{"compound": "ZrHfSi2", "space_group": "P21/m", "system": "In substituting for Si (next to 3 Hf, 2 Si and 4 Zr), 1 in 16", "method": "PBEsol", "density of states within about 0.4 eV of the Fermi energy [states/eV per atom]": 0.312}